First-principles data

Crystal; Symmetry; Case; Theory; Remark; Result
NaIO2Br2; Cmcm, #63; -; LDA; -; hole eff. mass (directional harmonic avg.) 1.831 mₑ
HfGe2SiO8; Cmm2; -; LDA; -; electron effective mass m* 0.36 mₑ
Ti2HfCN2; Imm2, #44; -; GGA-PBEsol; -; DOS within ~0.4 eV of EF 0.343 states/eV per atom
ZrSnSe4; P-3m1, #164; -; PBE+D3(BJ); -; calculated minimum direct band gap 0.793 eV
cubic TiH2; -; -; r²SCAN; -; average Fermi velocity 1.972 10⁵ m/s
TaSnSe4; P-3m1, #164; +3% isotropic strain within the (0001) plane; r²SCAN; -; DOS within ~0.2 eV of EF 0.383 states/eV per atom
NiCu; Cmmm, #65; -; GGA-PBE; doubtful; DOS within ~0.2 eV of EF 0.853 states/eV per atom
Ta2NbC3; P-62c; on the lattice of Ta2NbN3; GGA-PBEsol; -; "mean nearest-neighbor separation 2.114 Å; average C-site bond length (5 nearest neighbors) 2.132 Å"
Sn5SiGe6; P3m1, #156; ε_biax = -3% in the (11-20) plane, all other strains zero; GGA-PBEsol; -; average of the two in-plane principal stresses (tension taken as positive) -4.376 GPa
stannite Cu2MnSnSe4; -; shear strain of +3.6% between the [001] and [100] directions; GGA-PBE; -; magnetic moment 0.59 μB per atom
TiSn3S5Se3; P3m1, #156; [1-100] axis strained uniaxially by -1.2%; PBE+D3(BJ); -; "lattice parameter a 3.627 Å; cell parameter along the c axis 23.54 Å; mass density 4.925 g/cm^3; min. Sn–1NN distance 2.562 Å; first-shell Sn bond distance (max.) 2.676 Å; average Poisson strain 0.311 %"
SnSi6C7; R3m, #160; at 8 GPa; GGA-PBEsol; -; hole eff. mass (directional harmonic avg.) 0.576 mₑ